ZrTi2N3 (P-3m1) (+3% biaxial strain in the (10-10) plane) was studied in TPSS, where its density of states within about 0.2 eV of the Fermi level equals 0.393 states/eV per atom. Within r2SCAN, RuNbO4 (Cmmm) (+0.75% shear strain between [001] and [010]) is found to have a density of states within about 0.2 eV of the Fermi level of 0.363 states/eV per atom, a spin polarisation near the Fermi level of -68.50 % and a largest spin moment on one atom of 0.988 μB. CoNiGeSi (Pmm2, #25) ((100) plane strained biaxially by -2%) was studied in PBEsol (remark: doubtful: the average over energy may be far from the value at the Fermi level itself, and can even change the other way), where its density of states within about 0.2 eV of the Fermi level equals 0.554 states/eV per atom. TaMo (Cmmm, #65) ((100) plane strained biaxially by +0.75%) was studied in LDA, where its density of states within about 0.2 eV of the Fermi level equals 0.723 states/eV per atom and its mean Fermi velocity equals 6.546 10⁵ m/s. Hf2CoNi2Si4 (Imm2, #44) (under 6 GPa pressure) was studied in r2SCAN, where its density of states within about 0.2 eV of the Fermi level equals 0.410 states/eV per atom. Within PBEsol, TiTaN (Cmmm) is found to have a density of states within about 0.2 eV of the Fermi level of 0.551 states/eV per atom. Be3CuO4 (Amm2, #38) was studied in PBEsol, where its density of states within about 0.2 eV of the Fermi level equals 0.319 states/eV per atom, its spin polarisation near the Fermi level equals -70.69 % and its largest spin moment on one atom equals 0.570 μB. TiSe (P63/mmc) was studied in PBEsol, where its density of states within about 0.2 eV of the Fermi level equals 0.587 states/eV per atom and its mean Fermi velocity equals 2.678 10⁵ m/s. Within LDA, InB3N2As2 (P3m1, #156) is found to have a density of states within about 0.2 eV of the Fermi level of 0.136 states/eV per atom. Within LDA, Mg2AuCu3 (R-3m) is found to have a density of states within about 0.2 eV of the Fermi level of 0.420 states/eV per atom. rock-salt TiN (Fm-3m, #225) was studied in revPBE, where its density of states within about 0.2 eV of the Fermi level equals 0.406 states/eV per atom and its mean Fermi velocity equals 7.281 10⁵ m/s. Within PBEsol, AuCuSnBi (P3m1, #156) is found to have a density of states within about 0.2 eV of the Fermi level of 0.432 states/eV per atom and a mean Fermi velocity of 7.933 10⁵ m/s. Ti2PBr (P-6m2) (+2% biaxial strain in the (0001) plane) was studied in AM05, where its density of states within about 0.2 eV of the Fermi level equals 0.801 states/eV per atom and its mean Fermi velocity equals 1.968 10⁵ m/s. Hf2CN (R-3m, #166) was studied in PBE, where its density of states within about 0.2 eV of the Fermi level equals 0.227 states/eV per atom and its mean Fermi velocity equals 8.931 10⁵ m/s. In experiments on MnPd (CuAuI type, P4/mmm), the ordered moment is 4.4 μB (for Mn, 298 K, neutron diffraction). L10 MnPd (P4/mmm) was studied in PBEsol (remark: not the ground state), where its density of states within about 0.2 eV of the Fermi level equals 0.443 states/eV per atom, its mean Fermi velocity equals 5.674 10⁵ m/s, its spin polarisation near the Fermi level equals -36.46 % and its largest spin moment on one atom equals 3.776 μB. Ti3ScN (Pm-3m, #221) (under 1.5 GPa pressure) was studied in RPBE, where its density of states within about 0.2 eV of the Fermi level equals 1.112 states/eV per atom. A15 Ti3Sb was studied in PBEsol, where its density of states within about 0.2 eV of the Fermi level equals 1.638 states/eV per atom. WS3 (Imma, #74) ((010) plane strained biaxially by +1%) was studied in PBE, where its density of states within about 0.2 eV of the Fermi level equals 0.563 states/eV per atom. cubic double perovskite Ba2CdOsO6 (under 3 GPa pressure) was studied in LDA, where its density of states within about 0.2 eV of the Fermi level equals 0.595 states/eV per atom, its spin polarisation near the Fermi level equals 59.50 % and its largest spin moment on one atom equals 1.011 μB. Within r2SCAN, Pt5B (I4/mmm, #139) is found to have a density of states within about 0.2 eV of the Fermi level of 0.630 states/eV per atom. Within LDA, TaW3 (Cmmm) is found to have a density of states within about 0.2 eV of the Fermi level of 0.377 states/eV per atom and a mean Fermi velocity of 7.738 10⁵ m/s. In the lab, Sr (fcc, Fm-3m) shows a Young's modulus of 16 GPa. In the lab, Sr (α (A1), Fm-3m) shows a shear modulus of 6.03 GPa (298 K). bcc Sr was studied in PBEsol, where its density of states within about 0.2 eV of the Fermi level equals 1.133 states/eV per atom, its mean Fermi velocity equals 2.943 10⁵ m/s, its shear modulus (Hill average) equals 7.45 GPa, its Young's modulus (Hill average) equals 18.75 GPa, its elastic constant C11 equals 15.80 GPa and its elastic constant C12 equals 11.57 GPa. Pd2Si (I4/mmm, #139) was studied in r2SCAN, where its density of states within about 0.2 eV of the Fermi level equals 0.388 states/eV per atom and its mean Fermi velocity equals 7.698 10⁵ m/s. Within PBE, TaInSe2 (P-6m2, #187) (strained +1.5% in shear between [0001] and [1-100]) is found to have a density of states within about 0.2 eV of the Fermi level of 0.455 states/eV per atom, a mean Fermi velocity of 4.482 10⁵ m/s, an energy relative to the unstrained cell of 0.077 meV/atom and a shear stress of 0.061 GPa. Within rev-vdW-DF2, SnZnSe2 (P4mm, #99) is found to have a density of states within about 0.2 eV of the Fermi level of 0.283 states/eV per atom and a mean Fermi velocity of 4.967 10⁵ m/s. NbVNi6 (C2/m, #12) (uniaxial strain ε = +2% along [001]) was studied in PBEsol, where its density of states within about 0.2 eV of the Fermi level equals 0.534 states/eV per atom, its energy relative to the unstrained cell equals 2.417 meV/atom and its uniaxial stress, positive in tension equals 3.481 GPa. Within LDA, FeS (P4/nmm) is found to have a density of states within about 0.2 eV of the Fermi level of 0.535 states/eV per atom and a mean Fermi velocity of 3.098 10⁵ m/s. Within r2SCAN, WP (P-6m2, #187) is found to have a density of states within about 0.2 eV of the Fermi level of 0.366 states/eV per atom and a mean Fermi velocity of 6.999 10⁵ m/s. Hf2TiCrN4 (P2/m, #10) was studied in PBE, where its density of states within about 0.2 eV of the Fermi level equals 0.411 states/eV per atom, its spin polarisation near the Fermi level equals -14.72 % and its largest spin moment on one atom equals 1.542 μB. cubic Laves phase SrPd2 (Fd-3m, #227) was studied in LDA, where its density of states within about 0.2 eV of the Fermi level equals 0.485 states/eV per atom. W4Mo3 (Fmmm, #69) (+1% biaxial (001) strain at constant perpendicular cell length) was studied in LAK, where its density of states within about 0.2 eV of the Fermi level equals 0.437 states/eV per atom, its energy relative to the unstrained cell equals 5.830 meV/atom and its mean in-plane stress, positive in tension equals 6.096 GPa. Within PW91, TiNb4C2N3 (R-3m, #166) (remark: doubtful) is found to have a density of states within about 0.2 eV of the Fermi level of 0.402 states/eV per atom.